Simulation summary

[HSE] wurtzite gallium nitride, nearest-neighbor Ca_{Ga}–P_{N} pair, M_tot = 0 μ_B at q = +3, M_tot = 1 μ_B at q = +2, metastable state at q = +2 (remark: it has rearranged away from the named sites; one charge is never the lowest (negative U); the same atoms are lower as another defect; a lower electronic state was found; such values missed their lab check): reorganisation energy λ for q = +3, starting at the q = +2 equilibrium geometry = 1.66 eV, reorganisation energy λ for q = +2, starting at the q = +3 equilibrium geometry = 2.05 eV
[DD-r2SCAN] quartz (silica) [P3_221, no. 154], nearest-neighbor C_{O}–Cu_{i} pair, total magnetic moment 1 μB for q = +2 and 2 μB for q = +1 (remark: may be a broken-symmetry spin state; the spin is unsure; such values missed their lab check): reorganisation energy λ for q = +2, starting at the q = +1 equilibrium geometry = 1.39 eV, reorganisation energy λ for q = +1, starting at the q = +2 equilibrium geometry = 1.34 eV
[r²SCAN] monoclinic zirconia, Sn_{Zr} defect, total magnetic moment 0 μB for q = 0 and 1 μB for q = -1 (remark: one charge is never the lowest (negative U); such values missed their lab check): reorganisation energy λ for q = 0, starting at the q = -1 equilibrium geometry = 1.05 eV, Huang-Rhys parameter for charge state 0, from the relaxed geometry of charge state -1 = 18, energy of the effective phonon mode at charge 0, 1D configuration coordinate for the 0/-1 transition = 52 meV, energy of the effective phonon mode at charge -1, 1D configuration coordinate for the 0/-1 transition = 38 meV
[r²SCAN] 4H-silicon carbide, nearest-neighbor Si_{C}–V_{C} pair, on two quasi-cubic C lattice sites, total spin moment 1 μB in the -1 charge state and 0 μB in the -2 charge state (remark: the same atoms are lower as another defect; it has rearranged away from the named sites; such values missed their lab check): reorganisation energy λ for q = -1, starting at the q = -2 equilibrium geometry = 0.46 eV, reorganisation energy λ for q = -2, starting at the q = -1 equilibrium geometry = 0.72 eV
[HSE] β-gallium oxide, Co_{Ga} defect, 6-fold O-coordinated Ga site, mean distance 2.00 Å, total magnetic moment 2 μB for q = 0 and 3 μB for q = -1, metastable configuration for q = 0 (remark: a lower electronic state was found; such values missed their lab check): reorganisation energy λ for q = 0, starting at the q = -1 equilibrium geometry = 1.15 eV, Huang-Rhys parameter for charge state 0, from the relaxed geometry of charge state -1 = 21, energy of the effective phonon mode at charge 0, 1D configuration coordinate for the 0/-1 transition = 49 meV, reorganisation energy λ for q = -1, starting at the q = 0 equilibrium geometry = 1.23 eV, Huang-Rhys parameter for charge state -1, from the relaxed geometry of charge state 0 = 25, energy of the effective phonon mode at charge -1, 1D configuration coordinate for the 0/-1 transition = 44 meV
[HSE] diamond cubic silicon [Fd-3m, no. 227], C_{i} defect, total magnetic moment 1 μB for q = +1 and 0 μB for q = 0 (remark: such values missed their lab check): reorganisation energy λ for q = +1, starting at the q = 0 equilibrium geometry = 0.10 eV, Huang-Rhys parameter for charge state +1, from the relaxed geometry of charge state 0 = 3.2, energy of the effective phonon mode at charge +1, 1D configuration coordinate for the +1/0 transition = 33 meV, reorganisation energy λ for q = 0, starting at the q = +1 equilibrium geometry = 0.11 eV, Huang-Rhys parameter for charge state 0, from the relaxed geometry of charge state +1 = 3.1, energy of the effective phonon mode at charge 0, 1D configuration coordinate for the +1/0 transition = 35 meV
[HSE] periclase (magnesium oxide), Nb_{Mg} defect, total magnetic moment 2 μB for q = +1 and 3 μB for q = 0 (remark: such values missed their lab check): reorganisation energy λ for q = +1, starting at the q = 0 equilibrium geometry = 1.23 eV, Huang-Rhys parameter for charge state +1, from the relaxed geometry of charge state 0 = 15, energy of the effective phonon mode at charge +1, 1D configuration coordinate for the +1/0 transition = 78 meV, reorganisation energy λ for q = 0, starting at the q = +1 equilibrium geometry = 1.26 eV, Huang-Rhys parameter for charge state 0, from the relaxed geometry of charge state +1 = 16, energy of the effective phonon mode at charge 0, 1D configuration coordinate for the +1/0 transition = 77 meV
[HISS] monoclinic hafnium oxide [P2_1/c, no. 14], nearest-neighbor Ti_{Hf}–N_{i} pair, M_tot = 1 μ_B at q = -2, M_tot = 0 μ_B at q = -3, metastable state at q = -2 (remark: one charge is never the lowest (negative U); the same atoms are lower as another defect; such values missed their lab check): reorganisation energy λ for q = -2, starting at the q = -3 equilibrium geometry = 2.01 eV, Huang-Rhys parameter for charge state -2, from the relaxed geometry of charge state -3 = 77, energy of the effective phonon mode at charge -2, 1D configuration coordinate for the -2/-3 transition = 23 meV, reorganisation energy λ for q = -3, starting at the q = -2 equilibrium geometry = 1.74 eV, Huang-Rhys parameter for charge state -3, from the relaxed geometry of charge state -2 = 66, energy of the effective phonon mode at charge -3, 1D configuration coordinate for the -2/-3 transition = 23 meV